DFT results

Task: estimate the Boltzmann equation in r²SCAN+U result for CuMgPt2O6 (copper magnesium platinum oxide) in Cmmm (temperature: 300) (remark: without scattering by spins).
Answer: κ_l,avg at T = 300 K from r²SCAN+U 26.7 W m-1 K-1, smallest principal value of the lattice thermal conductivity tensor at 300 K from the Boltzmann transport equation with r²SCAN+U 17.19 W m-1 K-1 and lattice thermal conductivity anisotropy κ_max/κ_min at 300 K (r2SCAN+U, BTE) 2.30

Q: What does Meep, on r²SCAN with the gap of HSE06 give for Nb2SnMgBa4O12 in R-3m?
A: The WGP extinction ratio at 193 nm is 38.0 dB and the wire-grid transmission for the passed polarisation at 193 nm is 25 %.

Task: estimate the HSE06 result for RbNbSe2 (rubidium niobium selenide) in P6_3/mmc.
Answer: calculated VBM–CBM gap 1.20 eV

Q: What does r²SCAN+rVV10 give for Sn3Ge (tin germanide) in P-4m2?
A: The atomic volume is 31.6 Å³/atom.

Task: estimate the HSE06 result for K2BiNbO6 (potassium bismuth niobium oxide) in Fm-3m.
Answer: calculated E_g^dir 2.15 eV, crystal density 5.92 g cm⁻³ and E_compound − E_competing phases 44 meV/atom

Q: What does r²SCAN give for Ta2CN(10-12) surface in P6_3/mmc?
A: The workfunction is 3.70 eV.

Task: estimate the r²SCAN result for a (211)-oriented surface of Li3AgNb4O12 (lithium silver niobium oxide) in Im-3 (remark: perhaps lowered by a distortion).
Answer: surface energy σ 1.04 J/m2

Q: What does the Boltzmann equation for a metal (r²SCAN, scaled by Ziman's formula, with PBEsol's spin-orbit correction) give for the Ba-Pd-Pt compound Ba8Pd3Pt2 in C2/m?
A: The ρ_ph(77 K) from Ziman's resistivity formula is 11.53 micro-ohm cm.